When a freestanding AlN thin film with (100) surfaces and 8 cation layers derived from the Fm-3m rocksalt structure (2×2 lateral supercell (A = 32 Å²), top and bottom surfaces each carrying 2 H₂O) is calculated with r2SCAN on r2SCAN+rVV10 geometries (remark: not checked against measurements; it may have no barrier to the lower form; only metastable), the total energy referenced to the bulk P63mc wurtzite crystal and isolated H₂O molecules (T = 0 K) is 238.3 meV per cation.